DFT results

| Crystal | Symmetry | Functional | Result |
|---|---|---|---|
| Na3Li2RuO6 | C2/m | r²SCAN | states at the Fermi level per eV per atom of its element (Ru 4d) 1.40; states at the Fermi level per eV per atom of its element (O 2p) 0.35 |
| ErMo(CN)8·4H2O | P4/nmm | r²SCAN+rVV10 | electron effective mass 26.00 m_e |
| ThZrGe2O8 | I-4m2 | r²SCAN | nearest neighbours (Ge–O) 1.74 Å; nearest neighbours (Zr–O) 2.20 Å; nearest neighbours (Th–O) 2.30 Å |
| La3Cu3Ga | Cmcm | r²SCAN | unscreened plasma energy of free electrons 2.55 eV; least unscreened plasma energy over polarisations 2.21 eV; lowest plasmon 12.18 eV; plasmonic quality −ε1/ε2 at 633 nm 0.44; sunlight absorbed by an opaque piece 36 %; daylight through a 10 nm film 26 % |